rev-vdW-DF2//r2SCAN+rVV10 predicts that the reaction [C6H6N]* + ZrCl4 → Cl* + [C6H6N]ZrCl3 at a full inhibitor layer of aniline (bound by aniline + OH* → C6H6N* + H2O; 4.2 per nm²), less one molecule per cell, on amorphous HfO2 surface bearing 6.7 OH groups per nm² (lateral cell area: 1.19 nm²) (remark: not checked against measurements; from a constrained structure, not a true saddle; one patch of a glass that a learned potential made; the constraint may raise the top; the products lie above the transition state) has a transition-state energy relative to the separated reactants of -0.15 eV.
rev-vdW-DF2//r2SCAN+rVV10 predicts that the reaction Ru(EtCp)2 → C14H17Ru* + H* (by C-H scission, on the surface's metal atoms; Ru(EtCp)2 = bis(ethylcyclopentadienyl)ruthenium) on bare cubic-phase TaN(100) with a distortion (lateral cell area: 1.54 nm²) (remark: not checked against measurements; a structure isn't fully relaxed; its electronic state is in doubt; the ideal slab's distortion is peculiar to this cell) has an E(adsorbed products) − E(separated reactants), with the surface annealed of -1.75 eV.
r2SCAN+rVV10 gives the reaction MoO2Cl2 → MoO2Cl* + Cl* at a full inhibitor layer of pyridine (bound by pyridine → C5H4N* + ½ H2; 4.6 per nm²) on clean (110) facet of Mo (lateral cell area: 1.54 nm²) (remark: not checked against measurements; the adsorbed precursor is ionized, so this holds only at about one per cell) an energy barrier with respect to the adsorbed state of 0.84 eV.
transition-state theory on rev-vdW-DF2//r2SCAN+rVV10 gives tetrakis(dimethylamido)hafnium adsorbed on a full inhibitor layer of (dimethylamino)trimethylsilane (bound by SiMe3(NMe2) → SiC5H14N* + H*; 2.7 per nm²) on pristine Si–Co–Si trilayer-terminated CoSi2(111) (surface cell area 1.10 nm², p = 10 Pa) (remark: not checked against measurements; with estimated vibrations) a log10 of the equilibrium site occupancy (fraction of sites) by the intact molecule at 250 °C, neglecting reactions of -9.9.